DFT results

According to MACE-MPA-0 (machine-learned potential), Y2NiZnO6 (space group R-3) has a lowest optical phonon at the zone centre (negative if imaginary) of 91.59 cm⁻¹.
According to r2SCAN, MgYCu$_2$ (space group Fm$\bar{3}$m, #225) has a lowest optical phonon at the zone centre (negative if imaginary) of 79.91 cm⁻¹.
According to MACE-MPA-0 (machine-learned potential), Fe$_3$In$_2$B$_2$ (space group Cmmm, #65) has a lowest optical phonon at the zone centre (negative if imaginary) of 68.04 cm⁻¹.
At the PBEsol level, La$_6$Co$_2$Pt (space group P$\bar{3}$1m, #162) shows a lowest optical phonon at the zone centre (negative if imaginary) of 34.96 cm⁻¹.
According to PET-OMat-S (machine-learned potential), ordered Ba$_2$Ir$_2$GaSi$_{0.5}$Ge$_{0.5}$ (space group I4mm, #107) has a lowest optical phonon at the zone centre (negative if imaginary) of 65.66 cm⁻¹.
According to rev-vdW-DF2, monoclinic carbon tetrabromide (under an applied pressure of 8 GPa) has a lowest optical phonon at the zone centre (negative if imaginary) of 31.93 cm⁻¹.
According to PET-OMat-S (machine-learned potential), V$_5$RuSi$_2$ (space group P$\bar{4}$m2, #115) has a lowest optical phonon at the zone centre (negative if imaginary) of 171.6 cm⁻¹.
At the MACE-MPA-0 (machine-learned potential) level, TaCrPt$_6$ (space group P$\bar{6}$m2, #187) shows a lowest optical phonon at the zone centre (negative if imaginary) of 55.65 cm⁻¹.
According to SevenNet-0 (machine-learned potential), CoRu2Sb (space group Fm-3m) has a lowest optical phonon at the zone centre (negative if imaginary) of -58.52 cm⁻¹.
According to MACE-MPA-0 (machine-learned potential), FeCdGe$_2$As$_4$ (space group I$\bar{4}$, #82) has a lowest optical phonon at the zone centre (negative if imaginary) of 47.95 cm⁻¹.
According to PBEsol, Ba$_2$Pt$_3$AuSn$_4$ (space group P$\bar{4}$m2, #115) has a lowest optical phonon at the zone centre (negative if imaginary) of -33.28 cm⁻¹.
At the PET-OMAD-S+D3(BJ) (machine-learned potential) level, ordered GaP$_{0.4}$As$_{0.2}$Sb$_{0.4}$ (space group I$\bar{4}$m2, #119) shows a lowest optical phonon at the zone centre (negative if imaginary) of 43.12 cm⁻¹.
According to PBEsol, Ba2GaAgO4 (space group P4/mmm) has a lowest optical phonon at the zone centre (negative if imaginary) of 87.15 cm⁻¹, a mean electronic relative permittivity of 5.378 and a long-wavelength refractive index (mean over directions) of 2.319.
According to rVV10, C$_{10}$H$_9$BrN$_2$O (space group P$\bar{1}$, #2) has a lowest optical phonon at the zone centre (negative if imaginary) of 33.53 cm⁻¹.
According to SevenNet-0 (machine-learned potential), Cs$_2$N$_3$Cl (space group P4/mbm, #127) has a lowest optical phonon at the zone centre (negative if imaginary) of 31.12 cm⁻¹.
According to HSE06, BaNiCu$_2$ (space group R$\bar{3}$m, #166) has a lowest optical phonon at the zone centre (negative if imaginary) of 47.27 cm⁻¹.
At the rVV10 level, C$_6$H$_4$BCl$_3$N$_2$Se (space group C2/m, #12) shows a lowest optical phonon at the zone centre (negative if imaginary) of 54.01 cm⁻¹.
According to LDA, Ag$_3$SeH (space group Pm$\bar{3}$m, #221) has a lowest optical phonon at the zone centre (negative if imaginary) of -93.92 cm⁻¹.
At the MACE-MPA-0 (machine-learned potential) level, VNi$_7$Ge$_2$ (space group I4/mmm, #139) shows a lowest optical phonon at the zone centre (negative if imaginary) of 95.66 cm⁻¹.
At the PET-OMAD-S (machine-learned potential) level, YCu$_2$Si (space group Cmcm, #63) shows a lowest optical phonon at the zone centre (negative if imaginary) of 79.85 cm⁻¹.
According to PET-OMat-S (machine-learned potential), BaMg$_2$Cd$_3$ (space group P4/mmm, #123) has a lowest optical phonon at the zone centre (negative if imaginary) of 52.62 cm⁻¹.
According to MACE-MPA-0 (machine-learned potential), Nb$_3$NiO$_8$ (space group Cm, #8) has a lowest optical phonon at the zone centre (negative if imaginary) of 24.90 cm⁻¹.
At the PET-OMAD-S (machine-learned potential) level, Cu$_2$HgPbS$_3$Se (space group Cm, #8) shows a lowest optical phonon at the zone centre (negative if imaginary) of 42.68 cm⁻¹.
According to PET-OMat-S (machine-learned potential), PbSi4C5 (space group Cm) has a lowest optical phonon at the zone centre (negative if imaginary) of 123.4 cm⁻¹.
According to rVV10, C$_{10}$H$_6$B$_2$F$_4$N$_4$ (space group C2/m, #12) (under an applied pressure of 4 GPa) has a lowest optical phonon at the zone centre (negative if imaginary) of 96.20 cm⁻¹.
At the PET-MAD-S 1.6 (machine-learned potential) level, NaInBiH (space group P6$_3$mc, #186) shows a lowest optical phonon at the zone centre (negative if imaginary) of 27.71 cm⁻¹.
At the PET-OMat-S (machine-learned potential) level, Mn$_2$Fe$_3$Co$_2$ (space group I4mm, #107) shows a lowest optical phonon at the zone centre (negative if imaginary) of 84.72 cm⁻¹.
According to SevenNet-0 (machine-learned potential), Sr$_3$ZnBi$_2$O$_9$ (space group P$\bar{3}$m1, #164) has a lowest optical phonon at the zone centre (negative if imaginary) of -162.0 cm⁻¹.
According to PBEsol, AgC$_5$N$_6$H$_3$ (space group P2$_1$/c, #14) (+2.4% uniaxial deformation along [001], cell otherwise fixed) has a lowest optical phonon at the zone centre (negative if imaginary) of 21.21 cm⁻¹, a mean electronic relative permittivity of 3.801 and a long-wavelength refractive index (mean over directions) of 1.950.
At the SevenNet-0 (machine-learned potential) level, Au2Mo2O7 (space group P-1) shows a lowest optical phonon at the zone centre (negative if imaginary) of 35.97 cm⁻¹.
At the rVV10 level, C4H6I2N2Zn (space group Cmcm) (at 4 GPa) shows a lowest optical phonon at the zone centre (negative if imaginary) of -262.2 cm⁻¹.
According to SevenNet-l3i5+D3(BJ) (machine-learned potential), Mg$_2$Ga$_2$Te$_2$Se$_3$ (space group P$\bar{3}$m1, #164) has a lowest optical phonon at the zone centre (negative if imaginary) of 18.01 cm⁻¹.